{"compound": "Zn(C2H5)2 on bare Ru(10-10)", "system": "intact molecule, surface coverage 1.09 nm^-2", "method": "rev-vdW-DF2", "remark": "at best metastable, as a reacted form is lower in r2SCAN+rVV10", "shortest bond from adsorbate Zn to surface Ru [Å]": 2.57}